1. Al at the Σ3 symmetric tilt boundary with (112) boundary plane and [1-10] tilt axis in fcc Cu, substituting for Cu on the boundary plane, one solute atom per 0.63 nm²: r2SCAN (remark: this method missed its lab check) solute segregation energy, referenced to a substitutional site in bulk Cu (negative values favour segregation) 0.03 eV